- ordered Si0.5Ge0.5 (Cm, No. 8): LDA (remark: doubtful) mean electron mass 0.26 m_e
- BaNiF4 (Cmc21), -1.5% uniaxial strain along [100]: LAK (remark: doubtful) mean electron mass 1.96 m_e
- Ga2AlBAs4 (R3m, No. 160): LDA (remark: doubtful: the gap is so narrow that the bands may be inverted) mean electron mass 0.11 m_e
- MnGeO4 (Cmmm, No. 65), +1% biaxial strain parallel to (001): PBE mean electron mass 0.42 m_e
- YSc2In3N6 (P3m1, No. 156), +2% biaxial strain parallel to (0001): PBEsol (remark: doubtful) mean electron mass 0.53 m_e
- BiSb3Se3Te3, two-dimensional crystal: PBEsol mean electron mass 0.10 m_e
- GeC3O8 (C2), +4.5% biaxial strain in the (001) plane: LDA mean electron mass 0.91 m_e
- Si2ZrO6 (Immm, No. 71): r2SCAN (remark: doubtful) mean electron mass 0.58 m_e
- Hf2S3Se (P3m1), +1.5% biaxial strain in the (0001) plane: PBE mean electron mass 0.64 m_e
- ordered Cd0.25Zn0.75S (P3m1, No. 156): GLLB-SC mean electron mass 0.19 m_e
- LaBiGa2O6 (I-42m): r2SCAN mean electron mass 0.37 m_e
- ordered W0.25Mo0.75S2 (Pmm2, No. 25): r²SCAN+D3(BJ) (remark: doubtful) mean electron mass 0.72 m_e